Computed values

Crystal; Symmetry; Theory; Result
Y₂NCl₃; Pbcn; r2SCAN meta-GGA; "number of electrons in occupied 4d states per Y atom 1.5; occupied Y 4d band centre relative to the VBM -2.17 eV; number of electrons in occupied 2p states per N atom 4.1; occupied N 2p band centre relative to the VBM -0.55 eV; number of electrons in occupied 3p states per Cl atom 5.5; occupied Cl 3p band centre relative to the VBM -2.78 eV"
BaMg₂Au₂Ga₂; R3̄m; r2SCAN meta-GGA; "number of electrons in occupied 5p states per Ba atom 6.0; EF-referenced center of mass of the occupied Ba 5p partial DOS -13.90 eV; number of electrons in occupied 5d states per Au atom 9.7; EF-referenced center of mass of the occupied Au 5d partial DOS -5.18 eV; number of electrons in occupied 4s states per Ga atom 1.6; EF-referenced center of mass of the occupied Ga 4s partial DOS -6.22 eV"